First-principles data

According to r²SCAN+rVV10, the reaction O-Zr(NMe2)3* + H2 → O-ZrH(NMe2)2* + HNMe2 (co-reactant's ligand exchange; following O-H* + Zr(NMe2)4 → O-Zr(NMe2)3* + HNMe2; the grafted Zr is bonded to one O and one OH of the surface) on α-cristobalite SiO2(101) at a hydroxyl coverage of 4.9 nm⁻² (one OH per silanol Si) (slab area 1.63 nm² per cell) (remark: the starting surface has a lower form) has a calculated gap of the thin slab with its surface states (before the step) of 3.79 eV, a calculated gap of the thin slab with its surface states (at the transition state) of 3.73 eV and a calculated gap of the thin slab with its surface states (after the step, with any gaseous product gone) of 3.99 eV.